| crystal | symmetry | case | functional | remark | ionization energy [eV] |
|---|---|---|---|---|---|
| VNbO₄ (001) | #88 | 12.6 Å thick | HSE | - | 6.14 |
| FrPbCO3F | P-6m2 | (11-20) surface, 8.1 Å film | GGA-PBEsol | doubtful: the cell isn't fully relaxed | 5.53 |